triclinic Mg2Cd6TeSSe6 (P1, #1) was studied in DFT (r2SCAN), where its hole effective mass (harmonic mean over directions) equals 0.413 m_0 and its energy of mixing ΔE_mix (reference states: MgCd3SSe3 and MgCd3TeSe3, both in space group Cm) equals 1.081 meV per atom. Within DFT (PBEsol), monoclinic MgZn5STe3Se2 (Pm, #6) is found to have a hole effective mass (harmonic mean over directions) of 0.230 m_0 and an energy of mixing ΔE_mix (reference states: MgZn5SSe5 and MgZn5STe5, both in space group Pm) of 18.67 meV per atom. orthorhombic MoSeTe (Imm2, #44) was studied in DFT (LDA), where its hole effective mass (harmonic mean over directions) equals 1.329 m_0. Within BEEF-vdW, Sr5CaAs4P2 (Amm2) (remark: doubtful: the gap is so narrow that the bands may be inverted) is found to have a hole effective mass (harmonic mean over directions) of 0.578 m_0.